Simulation summary

We ran RPBE on P substituting for Si at the coincidence interface of tetragonal WSi2(110) with Ta-terminated WC-type TaN(0001) (one solute atom per 0.71 nm², matched at 4:9 surface cells, rotated by 0.2°, TaN strained by 3.1% and 2.3%) (remark: the same calculation in r2SCAN missed its lab check; an idealized interface, with no sites tried inside the TaN; the conductor would break within itself first) and found that its Δ(2γ_int) per solute atom in the Rice-Wang model, solute on the WSi2 fracture surface (negative = embrittling) is -0.10 eV.
We ran RPBE on Au at the coincidence heterointerface formed by Ta-terminated trigonal Ta2N(0001) and Cu(111) (one solute atom per 0.72 nm², matched at 13:9 surface cells, rotated by 13.9°, Ta2N strained by -1.2% and -1.2%) (remark: the same calculation in r2SCAN missed its lab check; an idealized interface, with no sites tried inside the Ta2N; the conductor would break within itself first) and found that its Δ(2γ_int) per solute atom in the Rice-Wang model, solute on the Ta2N fracture surface (negative = embrittling) is -0.75 eV.